Simulation summary

r2SCAN ΔSCF on r2SCAN+rVV10 geometries gives a surface W atom (bonded to 10 W, and to Hf of the adsorbate; 0.1 Å below the adsorbate-free surface's top heavy atom) beside intact adsorbed HfF4 on clean W(110) (coverage 0.88 per nm²) (remark: its lab check passed, but had no case like this) a core-level W 4f7/2 binding energy (from the Fermi level, calibrated to one measured line) of 30.73 eV, a core-level W 4f7/2 binding-energy shift (relative to the substrate's own line) of -0.66 eV, an initial-state part of the W 4f7/2 shift (relative to the substrate's own line) of -0.58 eV and a final-state (screening) part of the W 4f7/2 shift (relative to the substrate's own line) of -0.08 eV.